Simulation summary

DFT-r2SCAN gives ScZn2Ga (P3) an atomic volume of 16.9 Å3/atom.
r2SCAN+rVV10 predicts that BiPd2ZrS6 (P2/m) has a ρ of 5.49 g/cm3, an E_hull (compound itself excluded from the hull) of 92 meV per atom, a cohesive energy (E_coh) of 4.35 eV/atom and a density of states at the Fermi level of 0.19 per eV per atom.
DFT-r2SCAN gives Cu7MgRh6O14 (P-1) a shear modulus of elasticity of 46 GPa and a Young modulus of 127 GPa.
optB86b-vdW predicts that ScInS2 (R-3m) has an atomic volume of 22.2 Å3/atom.
r2SCAN+rVV10 predicts that CdGa2O2 (P2_1/c) has a formation enthalpy of -1.42 eV/atom.
DFT-r2SCAN gives Sr2Al2SiO7 (P-42_1m) a calculated bandgap of 4.97 eV. When it is measured, the optical gap is 5.72 eV (tetragonal, powder, host absorption edge, undoped, diffuse reflectance).
DFT-r2SCAN gives MgZnS2 (Pnma) a calculated bandgap of 2.52 eV.
r2SCAN+rVV10 gives enargite-type Cu3SbS4 a magnetic moment of 0.00 μB per atom.
DFT-r2SCAN predicts that ZrMn3Sb8 (R-3) has a formation enthalpy of -0.09 eV/atom.
DFT-r2SCAN gives Ir(OH)3 (P2_12_12_1) a magnetic moment of 0.00 μB per atom.
r2SCAN+U gives HfV4O6 (C2) a highest magnetic moment on any atom of 2.13 Bohr magnetons, a magnetisation μ_0M of 0.00 T and an energy gain of the FM state over the most stable alternative spin configuration of -269 meV per magnetic atom.
DFT-r2SCAN predicts that HfIn (Pbcm) (nonmagnetic calculation) has a ρ of 11.15 g/cm3, a cohesive energy (E_coh) of 4.61 eV/atom and a density of states at the Fermi level of 0.515 per eV per atom.
DFT-PBEsol predicts that the MgSiN2(10-14) surface (R-3m) has a valence band maximum below the vacuum level of 4.70 eV.
r2SCAN+U predicts that NiGaCrO4 (Imma) has a highest magnetic moment on any atom of 2.43 Bohr magnetons, a magnetisation μ_0M of 0.00 T and an energy gain of the FM state over the most stable alternative spin configuration of -13 meV per magnetic atom.
r2SCAN+rVV10 predicts that Bi2SnO4 (P4mm) has a calculated bandgap of 1.06 eV.
DFT-r2SCAN gives TaFe2B4 (Immm) a highest magnetic moment on any atom of 1.96 Bohr magnetons, a magnetisation μ_0M of 0.00 T, a magnitude of the spin polarisation of the Fermi-level density of states of 0.00 % and an energy gain of the FM state over the most stable alternative spin configuration of -63 meV per magnetic atom.